Computed values

Compound & Case & Theory & Remark & Result \\
\hline
Cl replacing Mo at the (112)[1$\bar{1}$0] STGB in C11b MoSi$_{2}$ & one impurity atom per 0.82 nm² & RPBE & not checked against measurements; the solute relaxes over 1 Å off that site & lowest segregation energy, referenced to a substitutional site in bulk MoSi$_{2}$ (negative values favour segregation) -1.96 eV \\
a 3-atom Ir cluster on bare C54-TiSi2(001) & lowest form found, including any reaction with the surface & DFT-PBEsol & the same calculation in r2SCAN+rVV10 missed its lab check; may include a change of the surface itself; it reacts with the surface, and a lower structure may well be missing; the thin slab distorts; the surface is metastable, as it has a lower form & energy per atom to break the cluster up completely into isolated adatoms on the surface -0.40 eV; energy per atom relative to the bulk metal -0.50 eV; mean adsorption energy per atom relative to free atoms (positive = exothermic) 8.87 eV \\
SiCl4 adsorbed on hydroxylated bixbyite Y2O3(111), with 3.1 bridging OH per nm² & coverage 0.52 per nm², reacted: split into SiCl3 (on O and Y) and Cl (on Y), 1 Si-Cl bond opened & rev-vdW-DF2//r2SCAN+rVV10 & not checked against measurements; other products may be lower & reaction energy for chemisorption from the gas, with reaction at the surface (negative = exothermic) -3.70 eV \\
gas-phase reaction AlH2(EtCp) → AlH2(cyclo[C(CH2)CHCHCHCH]) + CH3 & - & ωB97M-V//PBE0-D3(BJ) & not checked against measurements & molar reaction enthalpy at 298 K 325.5 kJ/mol \\